DFT results

Calculations on a surface O atom (bonded to Si, and to Ta of the adsorbate; 0.3 Å below the adsorbate-free surface's top heavy atom) beside the adsorbed product of the step Ta-O-H* + HfCl4 → Ta-O-HfCl3* + HCl (earlier: TaCl5 binds at O-H and loses Cl as HCl, then H2O replaces the grafted group's Cl with OH, releasing HCl (four times)) on (101)-oriented α-cristobalite SiO$_2$ with a single-silanol surface concentration of 4.9 × 10¹⁴ cm⁻² (coverage 0.61 per nm²) with r²SCAN on r²SCAN+rVV10 geometries (remark: the product may have lower forms) yield a Bader charge of O (ground state) of -1.41 e and a Bader charge of O (with the core hole, counting its charge) of -0.82 e.